gas-phase reaction VCl3(OiPr) → VCl3 + OiPr by a collision-limit estimate on ωB97M(2)//PBE0-D3(BJ) (remark: not checked against measurements) => upper bound on log10(k∞/s⁻¹) at 200 °C -20.0, upper bound on log10(k∞/s⁻¹) at 300 °C -13.1, upper bound on log10(k∞/s⁻¹) at 400 °C -8.3